{"formula": "tetragonal V8Ni", "sg": "No. 139", "xc": "DFT (PBEsol)", "DOS within ~0.2 eV of E_F [states/eV per atom]": 1.012, "VRH shear modulus G [GPa]": 61.16, "Young's modulus E in the Hill approximation [GPa]": 166.8, "single-crystal elastic constant C11 [GPa]": 313.1, "single-crystal elastic constant C12 [GPa]": 155.0, "single-crystal elastic constant C13 [GPa]": 148.5}
{"formula": "(010) orthorhombic Sc7Co2Se2 surface", "sg": "No. 44", "case": "13.8 Å film", "xc": "DFT (PBEsol)", "DOS within ~0.2 eV of E_F [states/eV per atom]": 0.979}
{"formula": "(11-20) rhombohedral PtAgBi6 surface", "sg": "No. 148", "case": "3.5 Å film", "xc": "MGGAC", "DOS within ~0.2 eV of E_F [states/eV per atom]": 0.449}
{"formula": "trigonal PdNi2", "sg": "No. 164", "xc": "r2SCAN+rVV10", "DOS within ~0.2 eV of E_F [states/eV per atom]": 1.007, "DOS spin polarization near E_F [%]": -66.60, "largest single-site spin moment (m_max) [μ_B]": 0.949}
{"formula": "(100) tetragonal YRhAu2 surface", "sg": "No. 119", "case": "12.5 Å film", "xc": "DFT-LDA", "DOS within ~0.2 eV of E_F [states/eV per atom]": 0.438}
{"formula": "monoclinic Ca2Pd2Ge", "sg": "No. 15", "xc": "HSE06 hybrid DFT", "DOS within ~0.2 eV of E_F [states/eV per atom]": 0.420}
{"formula": "(001) orthorhombic W2Mo surface", "sg": "No. 63", "case": "6.7 Å film", "xc": "LDA (VWN)", "remark": "doubtful", "DOS within ~0.2 eV of E_F [states/eV per atom]": 0.904}
{"formula": "(100) tetragonal Ta4Co5 surface", "sg": "No. 139", "case": "4.0 Å film", "xc": "WC", "DOS within ~0.2 eV of E_F [states/eV per atom]": 1.186, "DOS spin polarization near E_F [%]": -47.43, "largest single-site spin moment (m_max) [μ_B]": 1.360}
{"formula": "(11-20) hexagonal WRuB4 surface", "sg": "No. 187", "case": "8.7 Å film", "xc": "TM", "DOS within ~0.2 eV of E_F [states/eV per atom]": 0.422}
{"formula": "tetragonal Pt3Ni", "sg": "No. 139", "xc": "DFT (PBEsol)", "DOS within ~0.2 eV of E_F [states/eV per atom]": 1.758, "mean Fermi velocity ⟨v_F⟩ [10⁵ m/s]": 2.789, "DOS spin polarization near E_F [%]": -22.19, "largest single-site spin moment (m_max) [μ_B]": 0.550}
{"formula": "orthorhombic TaAu5", "sg": "No. 38", "xc": "r2SCAN meta-GGA", "DOS within ~0.2 eV of E_F [states/eV per atom]": 0.440, "VRH shear modulus G [GPa]": 34.55, "Young's modulus E in the Hill approximation [GPa]": 97.00, "Hill-averaged Poisson ratio": 0.404, "polycrystalline longitudinal sound velocity [km/s]": 3.401, "transverse sound velocity v_t of the polycrystalline aggregate [km/s]": 1.367}
{"formula": "Zr3O", "case": "(10-10) film, about 8 Å thick, with S for the outermost O", "xc": "r2SCAN meta-GGA", "DOS within ~0.2 eV of E_F [states/eV per atom]": 0.578}
{"formula": "tetragonal LaRhNiSnSb", "sg": "No. 129", "xc": "SG4", "remark": "doubtful", "DOS within ~0.2 eV of E_F [states/eV per atom]": 0.668}
{"formula": "(110) tetragonal Ti2V2Ir surface", "sg": "No. 139", "case": "8.6 Å film", "xc": "DFT (PBEsol)", "DOS within ~0.2 eV of E_F [states/eV per atom]": 1.036}
{"formula": "(100) monoclinic CoNi2Au3Sn6 surface", "sg": "No. 12", "case": "19.0 Å film", "xc": "HSE06 hybrid DFT", "DOS within ~0.2 eV of E_F [states/eV per atom]": 0.420}
{"formula": "(110) tetragonal InSn2Se4 surface", "sg": "No. 122", "case": "7.0 Å film", "xc": "r2SCAN meta-GGA", "DOS within ~0.2 eV of E_F [states/eV per atom]": 0.259}